Compound; System; Functional; Remark; Result
clean Si(111)-2×2 with adatoms; band of the antisymmetric B-H stretch of BH3 bonded to Si (2 modes per cell) at the reacting site after the step B2H6(g) → BH3* + BH3(g) (at an adatom and the nearest rest atom (bare Si and bare Si)), 1.5 nm² supercell; rev-vdW-DF2; the product may have lower forms; mean length of the bonds involved in the stretch 1.224 Å
AlN(10-10) with 1 ML NH2 atop surface Al and 1 ML H atop surface N (one per site); "band of the Al-N stretch of NH2 bonded to Al (mixed with the motion of the slab's own bonds; one mode per cell) at the reacting site after the step N-H* + SiMe3(NMe2) → N-SiMe3* + HNMe2, 0.9 nm² supercell"; rev-vdW-DF2; the product may have lower forms; mean length of the bonds involved in the stretch 1.843 Å
hydroxylated monoclinic HfO2(-111), with 2.3 terminal OH and 2.3 bridging OH per nm²; "band of the Hf-O stretch of OH bonded to Hf and Zn (mixed with the skeletal bend at Zn bonded to C and two O; one mode per cell) at the reacting site after the step O-H* + ZnEt2 → O-ZnEt* + C2H6, 1.3 nm² cell"; r²SCAN+rVV10; the product may have lower forms; "mean length of the bonds involved in the stretch 2.089 Å; bond-parallel Cartesian force constant k∥ between the two bonded atoms 9.1 eV/Å²; participation of the named motion in the band 55 %"
bare Ru(0001); band of the Ru-N stretch of NH bonded to C and Ru (one mode per cell) at the reacting site after the step aniline → NHPh* + H* (aniline dissociates at a bond to H), 1.0 nm² cell; rev-vdW-DF2; the product may have lower forms; mean length of the bonds involved in the stretch 2.123 Å
Si0.5Ge0.5(100)-(2×1), with one H on each dimer atom; band of the Si-H stretch of SiH bonded to three Ge (one mode per cell) at the reacting site after the step Si-H* + Hf(NMe2)4 → Si-Hf(NMe2)3* + HNMe2, 1.2 nm² cell; r²SCAN+rVV10; "one random arrangement of the alloy; the product may have lower forms"; "mean length of the bonds involved in the stretch 1.497 Å; bond-parallel Cartesian force constant k∥ between the two bonded atoms 15.8 eV/Å²"
hydroxyl-covered (0001) face of alpha-Al2O3 with 15.3 bridged OH groups/nm²; band of the symmetric C-H stretch of CH3 bonded to Si (3 modes per cell) at the reacting site after the step O-H* + SiMe3Cl → O-SiMe3* + HCl, 1.4 nm² supercell; r²SCAN+rVV10; the product may have lower forms; "mean length of the bonds involved in the stretch 1.095 Å; bond-parallel Cartesian force constant k∥ between the two bonded atoms 29.8 eV/Å²"
α-cristobalite SiO2(101) with 4.9 single silanols per nm²; "band of the Si-O stretch of OH bonded to Si (mixed with the bend of OH bonded to Si; motion of the slab's own bonds; 4 modes per cell) at the reacting site before the step O-H* + Hf(NEtMe)4 → O-Hf(NEtMe)3* + HNEtMe, 1.6 nm² cell"; GGA-PBEsol; -; mean length of the bonds involved in the stretch 1.641 Å
β-Si3N4(0001) functionalized with NH2 at 6.0/nm² and NH at 6.0/nm²; "band of the Si-C stretch of CH3 bonded to Si (mixed with the skeletal bend at Si bonded to C and three N; the higher in wavenumber of 2 such; one mode per cell) at the reacting site after the step N-H* + SiMe2(NMe2)2 → N-SiMe(NMe2)2* + CH4, 1.5 nm² supercell"; r²SCAN+rVV10; the product may have lower forms; "mean length of the bonds involved in the stretch 1.871 Å; bond-parallel Cartesian force constant k∥ between the two bonded atoms 14.3 eV/Å²; participation of the named motion in the band 27 %"
fluorinated rutile TiO2(110), with 5.2 terminal F and 5.2 bridging F per nm²; "band of the Ti-F stretch of F bonded to Ti (mixed with the motion of the slab's own bonds; one mode per cell), 1.1 nm² supercell"; r²SCAN+rVV10; one of several forms of this termination; "mean length of the bonds involved in the stretch 1.754 Å; bond-parallel Cartesian force constant k∥ between the two bonded atoms 23.6 eV/Å²; participation of the named motion in the band 77 %"
otherwise H-covered Ge(110); band of the Ge-H stretch of GeH bonded to three Ge (2 modes per cell) at the reacting site after the step SiH4(g) → SiH3* + H* (at two bonded surface atoms (bare Ge and bare Ge)), 1.4 nm² cell; GGA-PBEsol; the product may have lower forms; mean length of the bonds involved in the stretch 1.553 Å
clean Si0.75Ge0.25(001)-2×1; band of the Si-H stretch of SiH2 bonded to two Si (2 modes per cell) at the reacting site after the step Si2H6(g) → Si2H5* + H* (at the two atoms of one dimer (bare Si and bare Si)), 2.4 nm² supercell; r²SCAN+rVV10; the product may have lower forms; "mean length of the bonds involved in the stretch 1.488 Å; bond-parallel Cartesian force constant k∥ between the two bonded atoms 16.4 eV/Å²"
adsorbate-free Cu(111); band of the symmetric C-H stretch of CH2 bonded to C and S (one mode per cell) at the reacting site after the step EtSH → SEt* + H* (EtSH dissociates at a bond to H), 0.9 nm² supercell; GGA-PBEsol; the product may have lower forms; mean length of the bonds involved in the stretch 1.108 Å
TiN(111), with a full layer of O in the places of the next N; "band of the symmetric Ti-O stretch of O bonded to three Ti (mixed with the motion of the slab's own bonds; the 3rd highest in wavenumber of 3 such; 2 modes per cell), 0.9 nm² supercell"; r²SCAN+rVV10; an idealized termination; "mean length of the bonds involved in the stretch 1.957 Å; bond-parallel Cartesian force constant k∥ between the two bonded atoms 3.6 eV/Å²"
amorphous Si2N2O with 1.7 NH2, 3.4 OH and 3.4 NH per nm²; "band of the Si-O stretch of OH bonded to Si (mixed with the motion of the slab's own bonds; the higher in wavenumber of 2 such; 3 modes per cell), 1.2 nm² cell"; r²SCAN+rVV10; one small patch, and a learned potential made the glass; "mean length of the bonds involved in the stretch 1.626 Å; bond-parallel Cartesian force constant k∥ between the two bonded atoms 27.4 eV/Å²; participation of the named motion in the band 35 %"
GaN(0001), with OH on three in four of the top Ga atoms and H2O on the rest; "band of the O-H stretch of hydrogen-bonded OH2 bonded to Ga (the 4th highest in wavenumber of 5 such; 2 modes per cell), 1.0 nm² cell"; rev-vdW-DF2; the slab has an unscreened polarization field; mean length of the bonds involved in the stretch 1.032 Å